Computed values

[PBEsol ΔSCF on r2SCAN+rVV10 geometries] amorphous Al2O3 with 7.2 OH per nm², Al atom (in C2H6Al; bonded to 2 C, and to 2 O of the surface) of reacted AlMe3 (split into C2H6Al (on O) and CH3 (on Al)), coverage 0.90 per nm² (remark: not checked against measurements; one small patch, and a learned potential made the glass; the surface is metastable, as it has a lower form; other products may be lower): Al 2p3/2 binding energy shift relative to Al bonded to 3 C in gas-phase trimethylaluminum = -1.13 eV